Crystal & Space group & System & Method & Remark & Result \\
\hline
HfCrC & No. 62 & lattice parameters set to HfMoC values & PBE & - & calculated bandgap energy 0.00 eV \\
B2 CoGa & No. 221 & -1.5% (001) biaxial strain & PBEsol & doubtful: differences from other cells or methods may come from unequal k-meshes, smearings or other settings; without LO-TO splitting & highest Γ-point phonon frequency 253 cm⁻¹ \\
ordered RuGe$_{0.25}$Si$_{0.75}$ & No. 146 & -1.5% uniaxial deformation along [0001] & GW (G0W0@PBE) & doubtful: the step to a band edge, which was taken from another method's bands, may not hold here & calculated bandgap energy 0.28 eV \\
Sc$_{2}$BiO$_{4}$Cl & No. 123 & - & PBEsol & - & ΔE$_{f}$ -2.53 eV atom⁻¹ \\
Hf$_{2}$Zr$_{2}$SnSe$_{10}$ & No. 166 & - & r2SCAN & doubtful: it includes the strain energy of another functional's geometry & ΔE$_{f}$ -0.98 eV atom⁻¹ \\
ordered Ge$_{2.5}$Si$_{0.5}$N$_{4}$ & No. 166 & (10-10) biaxial strain, ε$_{∥}$ = +2%, ε$_{⊥}$ = 0 & PBEsol & - & mean distance to the closest neighbouring atom 1.935 Å; smallest first-neighbour distance of germanium 1.909 Å; maximum first-shell Ge–neighbour separation r$_{max}$ 2.024 Å \\
ordered LiCl$_{0.8}$Br$_{0.2}$ & No. 71 & - & PET-OMAD-S (machine-learned potential) & - & cell volume per atom 17.0 A^3/atom \\
Y$_{6}$SiC$_{2}$Pb & No. 123 & - & PET-OMAD-S (machine-learned potential) & - & C$_{44}$ 55.53 GPa \\
ordered InSe$_{0.5}$S$_{0.5}$ & No. 186 & at 2 GPa & HSE06@PBE & - & calculated bandgap energy 1.34 eV \\
TiMo$_{7}$ & No. 12 & - & LDA & - & near-Fermi-level density of states (DOS, window half-width ≈ 0.2 eV) 0.499 states/eV per atom \\
ordered Zr$_{0.5}$Ti$_{0.5}$PCl & - & two-dimensional crystal, biaxial in-plane strain ε = +2% & PBE & - & strain energy 8.322 meV per atom; average in-plane stress σ$_{2D}$ (+ tensile, − compressive) 2.133 N/m \\
ordered Si$_{0.5}$Ge$_{0.25}$Sn$_{0.25}$ & No. 115 & +1% (110) biaxial strain & r2SCAN & - & cell volume per atom 24.5 A^3/atom \\